DFT results

According to SevenNet-l3i5 (machine-learned potential), In₂AuAg₂Sb₂ (P1̄, triclinic) (remark: doubtful: a label or description may not fit the structure that was computed) has an E_mix (ref. Au₃In₂Sb₂ and Ag₃In₂Sb₂, both C2/m) of -5.872 meV/atom.
At the HSE12 level, a (010)-oriented surface of AgCaSb (Pnma, orthorhombic) (6.8 Å slab) shows an EA of 3.46 eV.
At the r2SCAN level, BaAl2Se2Te2 (Cccm) shows an average electron effective mass of 0.44 m₀.
At the r2SCAN level, Br on the F site (Br(F)) (site 1 of 3) in a sheet of In₃SeF₇ (1/21 substitution) shows a ΔE_sub of 1.70 eV.
At the HSE06 level, Fe on the Ta site (Fe(Ta)) in Ta₂Ca₂O₇ (Fd3̄m, cubic) (1/8 substitution) shows a calculated electronic gap between occupied and empty levels of 0.527 eV, a net spin magnetisation per cell of 3 μB and a largest on-site spin moment of 2.805 μB.
At the rev-vdW-DF2 level, a (101̄0)-oriented surface of In₂ZnMg₆ (P6̄2m, hexagonal) (21.0 Å slab) (remark: doubtful) shows a density of states N(E) averaged over approximately EF ± 0.2 eV of 0.417 states/eV per atom.
At the SevenNet-0+D3(BJ) (machine-learned potential) level, Ni substituting for Hg in beta-HgS (F-43m) (1 in 16) shows a ΔE_sub of 0.14 eV.
At the HSE03 level, La substituting for Y in YTaN2 (Pnma) (1 in 8) shows a density of states N(E) averaged over approximately EF ± 0.4 eV of 0.165 states/eV per atom.